Calculated properties

Within r2SCAN, Cu$_{8}$Mg$_{4}$Ge$_{4}$PTe$_{15}$(1 1 0) (space group Cm, No. 8) is found to have a surface energy of 0.41 J/m². Within r2SCAN, ZrNi$_{4}$Pd(1 1 0) (space group F$\bar{4}$3m, No. 216) is found to have a surface energy of 2.37 J/m². Within r2SCAN, Zr$_{6}$N(01$\bar{1}$6) (space group P$\bar{3}$m1, No. 164) (remark: perhaps lowered by a distortion) is found to have a surface energy of 1.82 J/m². W$_{4}$Mo(5 0 1) (space group I4/m, No. 87) was studied in r2SCAN, where its surface energy equals 3.60 J/m². Hg$_{2}$SnSiAs$_{4}$(1 2 3) (space group I$\bar{4}$, No. 82) was studied in r2SCAN+rVV10, where its surface energy equals 0.70 J/m². Au$_{2}$GeSe$_{2}$S(1 1 1) (space group Cmc2$_{1}$, No. 36) was studied in r2SCAN+rVV10, where its surface energy equals 0.22 J/m². famatinite Cu$_{3}$SbS$_{4}$(1 1 1) was studied in RPBE, where its surface energy equals 0.13 J/m². The (110) surface of ZrRh2Cu (space group P4/mmm) was studied in r2SCAN, where its surface energy equals 2.24 J/m². Within r2SCAN, the (331) surface of ScMnPt6 (space group Fm-3m) is found to have a surface energy of 2.03 J/m². Within r2SCAN, Ti$_{7}$GeO$_{16}$(0 1 $\bar{2}$) (space group P1, No. 1) is found to have a surface energy of 1.05 J/m². Within r2SCAN, the (001) surface of Rb2Zn3S4 (space group Ibam) (remark: may be polar) is found to have a surface energy of 1.08 J/m². The (101) surface of KAlSb4 (space group Pnma) was studied in r2SCAN+rVV10 (remark: perhaps lowered by a distortion), where its surface energy equals 0.56 J/m². AuInTe$_{2}$(1 0 1) (space group I$\bar{4}$2d, No. 122) was studied in r2SCAN+rVV10 (remark: perhaps lowered by a distortion), where its surface energy equals 0.31 J/m². K$_{2}$TeBr$_{2}$Cl$_{4}$(1 1 2) (space group I4/m, No. 87) was studied in r2SCAN+rVV10, where its surface energy equals 0.19 J/m². Within PBEsol, the (100) surface of SrZnBi2 (space group I4/mmm) is found to have a surface energy of 0.54 J/m². cubic perovskite lead titanium oxide(1 0 0) was studied in r2SCAN, where its surface energy equals 0.76 J/m². VCu$_{2}$(0 0 1) (space group Cmme, No. 67) was studied in r2SCAN, where its surface energy equals 1.58 J/m². Within r2SCAN, the (101) surface of Tm13In2 (space group P-1) is found to have a surface energy of 1.11 J/m². Within PBEsol, ZrTaN(0 0 1) (space group P4/nmm, No. 129) is found to have a surface energy of 1.91 J/m². Within r2SCAN, Ho$_{2}$RuIr$_{3}$(10$\bar{1}$0) (space group P6$_{3}$/mmc, No. 194) is found to have a surface energy of 2.20 J/m². Within PBEsol, La$_{3}$Ru$_{8}$B$_{6}$(1 1 1) (space group Fmmm, No. 69) is found to have a surface energy of 2.09 J/m². Mg$_{3}$Cu$_{3}$Ga$_{8}$(0 0 1) (space group Immm, No. 71) was studied in r2SCAN, where its surface energy equals 0.82 J/m². Within r2SCAN, Ba$_{2}$Ti$_{6}$O$_{13}$(4 0 1) (space group C2/m, No. 12) is found to have a surface energy of 0.91 J/m². Within r2SCAN+rVV10, Hf$_{6}$Cu$_{7}$Zn$_{16}$(1 1 1) (space group Fm$\bar{3}$m, No. 225) is found to have a surface energy of 1.94 J/m².